Simulation summary

transition-state theory on optB88-vdW//r2SCAN+rVV10 gives the reaction [C2H4S2]H* + MoCl5 → [C2H4S2]MoCl4* + HCl at a full inhibitor layer of 1,2-ethanedithiol (bound by ethanedithiol + NH2* → C2H5S2* + NH3; 3.4 per nm²), less one molecule per cell, on non-crystalline Si3N4 with 4.3 surface NH2 and 4.3 surface NH per square nanometer (at a gas pressure of 10 Pa, in a 1.16 nm² simulation cell) (remark: not checked against measurements; its edge-sharing tetrahedra may be unusually reactive; one patch of a glass that a learned potential made; the reference layer relaxed to a lower form; the slab has a lower form; with estimated vibrations) a log10 of the site-normalised net rate (s⁻¹) at 250 °C, parallel reactions not considered of 4.1, a log10 of the site-normalised net rate (s⁻¹) at 400 °C, parallel reactions not considered of 4.0 and a log10 of the site-normalised net rate (s⁻¹) at 550 °C, parallel reactions not considered of 3.6.